{"formula": "single titanium atom adsorbed on a suspended TiS3 monolayer", "xc": "rev-vdW-DF2", "remark": "depends on the cell's size; a carrier spreads over the cell; the same atoms are lower as another defect; not checked against measurements", "formation enthalpy of the neutral defect relative to hcp Ti [eV]": -0.90, "defect formation energy in the neutral charge state, Ti-rich limit [eV]": -0.90, "defect formation energy in the neutral charge state, S-rich limit [eV]": 3.26}
{"formula": "substitutional defect Pt_S in an unsupported 1T-SnS2 sheet one monolayer thick", "xc": "r²SCAN+rVV10", "remark": "a lower bound, as the guest's own compounds aren't counted; not checked against measurements", "formation energy at q = 0 under tin-rich conditions with face-centered cubic platinum as the Pt source [eV]": 1.24, "formation energy at q = 0 under sulfur-rich conditions with face-centered cubic platinum as the Pt source [eV]": 1.93}
{"formula": "Fe_Pd in free-standing monolayer penta-PdSe2", "xc": "rev-vdW-DF2", "remark": "not checked against measurements", "formation energy when neutral (from bcc Fe and fcc Pd) [eV]": 1.00}
{"formula": "adsorbed F adatom on a free-standing single puckered layer of SnSe", "xc": "rev-vdW-DF2", "remark": "a carrier spreads over the cell; its spin or shape changed in this method; not checked against measurements", "ΔH_f(q = 0) vs F2 gas [eV]": -2.57}
{"formula": "substitutional defect Sb_Se in an unsupported 1T-ZrSe2 sheet one monolayer thick", "xc": "rev-vdW-DF2", "remark": "not checked against measurements", "E_form of the neutral defect relative to elemental solid Sb and solid Se [eV]": 2.56}
{"formula": "nearest-neighbor O_Te–O_Te pair on opposite sides of a free-standing 2H-MoTe2 monolayer", "xc": "DFT-HSE06", "remark": "a lower bound, as the guest's own compounds aren't counted; not checked against measurements", "defect formation energy in the neutral charge state, Mo-rich limit, O2 gas as the O reservoir [eV]": -4.24, "defect formation energy in the neutral charge state, Te-rich limit, O2 gas as the O reservoir [eV]": -3.24}
{"formula": "Re interstitial inside the layer of free-standing monolayer 2H-MoS2", "xc": "rev-vdW-DF2", "remark": "the same atoms are lower as another defect; not checked against measurements", "formation enthalpy of the neutral defect relative to hcp Re [eV]": 5.25}
{"formula": "adjacent in-plane (C_S)2 pair in free-standing monolayer 2H-WS2", "xc": "rev-vdW-DF2", "remark": "a lower bound, as the guest's own compounds aren't counted; not checked against measurements", "zero-charge formation energy under tungsten-rich conditions, with carbon from graphite [eV]": 4.77, "zero-charge formation energy under sulfur-rich conditions, with carbon from graphite [eV]": 7.26}
{"formula": "single hydrogen atom adsorbed on a suspended BiOCl monolayer", "xc": "r²SCAN+rVV10", "remark": "the same atoms are lower as another defect; not checked against measurements", "ΔH_f(q = 0) vs H2 gas [eV]": 2.20}
{"formula": "vanadium on Mo's site beside O on Se's site in free-standing monolayer 2H-MoSe2", "xc": "rev-vdW-DF2", "remark": "a lower bound, as the guest's own compounds aren't counted; not checked against measurements", "E_form (neutral, Mo-rich, V ref. bcc V, O ref. O2 gas) [eV]": -2.54, "E_form (neutral, Se-rich, V ref. bcc V, O ref. O2 gas) [eV]": -3.46}
{"formula": "substitutional defect Mn_Pt in an unsupported 1T-PtSe2 sheet one monolayer thick", "xc": "r²SCAN+rVV10", "remark": "a lower bound, as the guest's own compounds aren't counted; not checked against measurements", "formation energy of the neutral defect (Pt-rich, Mn from α-Mn) [eV]": -0.69, "formation energy of the neutral defect (Se-rich, Mn from α-Mn) [eV]": -1.75}
{"formula": "free-standing InSe monolayer with Al at the Se site", "xc": "DFT-HSE06", "remark": "not checked against measurements", "neutral-defect formation energy vs. fcc Al and solid Se [eV]": 3.43}
{"formula": "free-standing GaTe monolayer with Si at the Ga site", "xc": "DFT-HSE06", "remark": "a lower bound, as the guest's own compounds aren't counted; not checked against measurements", "ΔE_f, neutral charge state, Ga-rich, Si supplied by diamond-cubic Si [eV]": 2.05, "ΔE_f, neutral charge state, Te-rich, Si supplied by diamond-cubic Si [eV]": 1.11}
{"formula": "substitutional defect Sb_S in an unsupported 1T-ZrS2 sheet one monolayer thick", "xc": "rev-vdW-DF2", "remark": "a lower bound, as the guest's own compounds aren't counted; not checked against measurements", "Zr-rich formation energy for charge state q = 0, with antimony supplied from solid Sb [eV]": 0.80, "S-rich formation energy for charge state q = 0, with antimony supplied from solid Sb [eV]": 3.15}
{"formula": "Nb on N's site in free-standing monolayer h-BN", "xc": "DFT-HSE06", "remark": "the same atoms are lower as another defect; depends on the cell's size; a lower bound, as the guest's own compounds aren't counted; not checked against measurements", "ΔE_f, neutral charge state, B-rich, Nb supplied by bcc Nb [eV]": 7.87, "ΔE_f, neutral charge state, N-rich, Nb supplied by bcc Nb [eV]": 10.54}
{"formula": "nearest-neighbor Cl_Se–Cl_Se pair on opposite sides of a free-standing 2H-WSe2 monolayer", "xc": "rev-vdW-DF2", "remark": "a lower bound, as the guest's own compounds aren't counted; not checked against measurements", "defect formation energy in the neutral charge state, W-rich limit, Cl2 gas as the Cl reservoir [eV]": -0.04, "defect formation energy in the neutral charge state, Se-rich limit, Cl2 gas as the Cl reservoir [eV]": 1.44}